Calculated properties

Formula; Symmetry; System; experiment; Theory; Remark; Result
Ba2SrZr3O9; Cmmm, orthorhombic; under 20 GPa; -; rigid-ion Morse (force field); -; cell volume per atom 13.4 Å³/atom
MgZnO2; P4/mmm; -0.8% uniaxial strain along [110]; -; rigid-ion Morse (force field); -; cell volume per atom 9.3 Å³/atom
Sr2ZrRuO6; C2/m, monoclinic; +1.5% [100] uniaxial strain; -; PBEsol; -; "unit-cell parameter a 9.916 Å; unit-cell parameter b 5.625 Å; cell parameter along the c axis 5.710 Å; crystal density 5.982 g/cm³; mean nearest-neighbor separation 2.098 Å; distance from ruthenium to the closest atom in its first coordination shell 1.974 Å"
PbSc2ZrO6; R32, rhombohedral; -; -; TPSS; -; conduction-band effective mass 0.74 m₀
L12 Pd3Fe; Pm-3m, cubic; +2.4% (001) biaxial strain; unstrained Pd3Fe (ordered, Pm-3m): ordered moment = 3.1 μB (for Fe); LDA (VWN); -; "electronic density of states near the Fermi level (within about 0.2 eV) 0.967 states/eV per atom; Fermi velocity averaged over the Fermi surface 2.852 10⁵ m/s; spin polarization P close to the Fermi level -46.52 %; largest atomic spin magnetic moment 3.296 μ_B"
3C-SiC; F-43m; -1% biaxial strain in the (001) plane; -; non-SCC DFTB (tight binding); -; "energy difference ΔE with respect to the unstrained lattice 3.015 meV atom⁻¹; mean biaxial stress (tension positive) -4.681 GPa"
PdAu4; C2/m, monoclinic; -; -; PBEsol; -; cell volume per atom 16.5 Å³/atom
Li2TaNbO6; R3, rhombohedral; -; -; RPBE; -; hole eff. mass (directional harmonic avg.) 1.857 m₀
NbW2Mo2; Fmm2, orthorhombic; -1.5% (001) biaxial strain; -; rSCAN; -; electronic density of states near the Fermi level (within about 0.2 eV) 0.438 states/eV per atom
RuCoB2; P2_1/m, monoclinic; -; -; PBEsol; -; electronic density of states near the Fermi level (within about 0.2 eV) 0.530 states/eV per atom
Mg2ZnO3; P-6m2, hexagonal; +1.2% [1-100] uniaxial strain; -; rigid-ion Morse (force field); -; cell volume per atom 11.1 Å³/atom
Al2BN3; -; isolated sheet, in-plane strain: -1%, biaxial; -; PBE+D3; without LO-TO splitting; ω_max(Γ) 1183 1/cm
In2GaAl2P5; R3m, rhombohedral; -; -; HSEsol; -; computed minimum direct band gap 1.902 eV
Ru4Cu3Al3; C2/m; +1.5% biaxial strain in the (001) plane; -; r2SCAN; -; cell volume per atom 13.1 Å³/atom
ordered Sc0.5Al0.5N; P3m1, trigonal; under 12 GPa; -; PW91; -; computed bandgap energy 3.33 eV
InPbI3; Cmcm, orthorhombic; -; -; PBEsol; -; "crystal density 5.964 g/cm³; mean nearest-neighbor separation 3.226 Å; unit-cell parameter a 4.566 Å; unit-cell parameter b 14.77 Å; cell parameter along the c axis 11.61 Å; average nearest-neighbor distance at the 8-coordinate In site 3.579 Å"
InGaAlSb3; Imm2, orthorhombic; -1% [001] uniaxial strain; -; HSE06@PBE; -; computed bandgap energy 0.85 eV
SrPbHf2O6; Pmm2, orthorhombic; +3% (001) biaxial strain; -; PBE; -; "distance from Sr to its farthest first-shell neighbor 3.117 Å; lattice strain perpendicular to the (001) planes -1.690 %"
Bi2Te3; -; sheet; -; HSE03; -; CBM depth below vacuum 4.32 eV
In6P5As; P3m1; -; -; PBEsol+D3; -; formation energy -0.21 eV per atom
VPtSe2Te2; P2/m, monoclinic; -; -; PBE+D3(BJ); -; formation energy -0.34 eV per atom
HfTaN2; Amm2; -; -; rev-vdW-DF2; -; electronic density of states near the Fermi level (within about 0.4 eV) 0.318 states/eV per atom
In5PdSn2; Pmm2, orthorhombic; -; -; LDA; -; formation energy -0.03 eV per atom
ordered MoSe0.5Te1.5; Pm, monoclinic; -; -; r2SCAN+D3(BJ); -; "unit-cell parameter a 6.244 Å; unit-cell parameter b 3.436 Å; cell parameter along the c axis 13.65 Å; crystal density 7.412 g/cm³; mean nearest-neighbor separation 2.669 Å; conventional unit-cell parameter β 90.11 °"